DFT results

- GaP in F-43m, recoiling Ga atom, bonded to 4 P, 144-atom cell at 0 K, kicked along [-1 -0.72 0.65], 11° from pointing at a bonded neighbour, on a line that passes 0.5 Å from the P atom 2.3 Å ahead, one trajectory after a recoil of 18.8 eV: r2SCAN molecular dynamics number of vacant Ga sites left 0.00, number of vacant P sites left 1, number of atoms left out of place (interstitial, shifted or on another element's site) 2, number of atoms that took a like atom's site 0.00, final distance of the struck atom from its site 0.6 Å